| crystal | symmetry | system | theory | remark | result |
|---|---|---|---|---|---|
| LaCu2F6 | C2/m | (110)-oriented surface, slab thickness = 3.7 Å | HISS | - | net magnetic moment 0.11 μB/atom |
| Tl2ZnF4 | I4/mmm | (100) surface, 8.2 Å film | PBEsol | - | ionization energy 6.30 eV |
| Nb2Mo3S7Se3 | Cm | neutral Nb-on-Mo antisite (next to 3 S and 3 Se), 45-atom cell | GFN1-xTB (tight binding) | doubtful: it relaxed to a cell whose proportions differ from the given one's by over 8% | density of states within about 0.4 eV of the Fermi level 0.700 states/eV per atom |
| SnGe3Si2N8 | R-3m | point defect Sb_Si, 1 of 4 replaced | mBJ | - | computed widest gap near the Fermi level 1.521 eV; computed gap between filled and empty levels 0.000 eV |
| SrMg3Cu | P21/m | neutral Cu vacancy, 60-atom cell | r2SCAN | - | mean outward shift of the defect site's first shell of neighbours 0.038 Å; largest shift of a host atom 0.130 Å |
| Pt4GaSi | P4/mmm | neutral point defect V_Si, relative to the pure elements, supercell of 24 atoms | r2SCAN | - | formation energy 3.55 eV |
| ordered MoS0.5Te1.5 | - | 2D slab | HSE12 | doubtful | electron affinity 4.04 eV |
| MoGe2O6 | C2/c | (001) surface, 5.3 Å film | r2SCAN | - | mean distance to the nearest neighbour 1.759 Å; distance between the film's outermost nuclei 4.478 Å; shortest distance between two atoms 1.717 Å |
| Cs2KIrF6 | Fm-3m | - | HSE06 | - | volume 19.3 Å³/atom |
| AuCu2Sn4 | R-3m | (10-11)-oriented surface, slab thickness = 11.2 Å | HSE06 | - | computed band gap 0.00 eV |
| SrMoNiP2 | I-4m2 | - | optB88-vdW | - | density of states within about 0.4 eV of the Fermi level 0.504 states/eV per atom |
| MgPb2S3 | P-3m1 | (11-20)-oriented surface, slab thickness = 12.0 Å | r2SCAN | doubtful: the cells may differ in a second way, such as a distortion that only some of them made, so their differences needn't come from the stated change | surface energy 0.37 J/m2 |
| Ca2YGa6 | P6/mmm | - | LDA | - | bulk modulus 55 GPa |
| Mn5Al | Cmmm | (100) surface, 7.8 Å film | PBEsol | doubtful | net magnetic moment 0.50 μB/atom |
| chalcopyrite AgInSe2 | I-42d | Nb substituting for In, 1 in 8 | r2SCAN | - | lattice constant a 6.136 Å; lattice constant c 11.88 Å; mean distance from the doped site to its 4 nearest neighbours 2.533 Å; change in volume per atom -0.392 % |
| LaRuIrP2 | P4/nmm | (100) surface, 6.3 Å film | r2SCAN | - | mean distance to the nearest neighbour 2.468 Å; distance between the film's outermost nuclei 4.502 Å; shortest distance between two atoms 2.269 Å |
| rubidium aluminate | I-42d | (110)-oriented surface, slab thickness = 15.8 Å | r2SCAN+D3(BJ)-ATM | - | electron affinity 1.27 eV |
| La8AsSe4S3 | R-3m | neutral point defect V_La (next to 1 As, 2 S and 3 Se), relative to the pure elements, supercell of 32 atoms | r2SCAN+D3(BJ) | - | formation energy 2.90 eV |
| LaPdAuIn | R3m | point defect Ni_Au, 1 of 8 replaced | r2SCAN | - | lattice constant a 4.735 Å; lattice constant c 13.94 Å; mean distance from the doped site to its 10 nearest neighbours 2.906 Å; change in volume per atom -2.645 % |
| Ba8AuIn2 | C2/m | (001)-oriented surface, slab thickness = 15.1 Å | HSE06 | - | computed band gap 0.00 eV |
| Au7Al5 | C2/m | point defect Ag_Au (next to 4 Al and 9 Au), 1 of 21 replaced | LDA | - | density of states within about 0.4 eV of the Fermi level 0.273 states/eV per atom |
| Ca2RhPd3Ge4 | P-4m2 | neutral Rh interstitial, 40-atom cell | HSE06 | - | density of states within about 0.4 eV of the Fermi level 0.352 states/eV per atom |
| Ti2GaC MAX phase | P6_3/mmc | point defect Tl_Ga, 1 of 8 replaced | LDA | doubtful: it includes the strain energy of another functional's geometry | substitution energy 0.73 eV |
| Sr2IrZn | R3m | - | r2SCAN | - | lattice constant a 4.342 Å; lattice constant c 23.97 Å |